{"formula": "ordered Si0.5Ge0.5 (001)", "sg": "Pmma, no. 51", "case": "11.0 Å thick hydrogen-passivated film", "xc": "LDA", "valence band maximum below the vacuum level [eV]": 4.8}
{"formula": "Li3Cl2I", "sg": "I4/mmm", "case": "(100) surface, 3.9 Å film", "xc": "LAK", "valence band maximum below the vacuum level [eV]": 5.7}